First-principles data

Calculations on trigonal Rh2Au3Zn4 [P-3m1] with HSE06 yield a density of states N(E) averaged over approximately EF ± 0.2 eV of 0.209 states/eV per atom. Calculations on an orthorhombic ZrIrCu(100) slab [Cmcm] (6.3 Å film) with PBEsol yield a density of states N(E) averaged over approximately EF ± 0.2 eV of 0.644 states/eV per atom.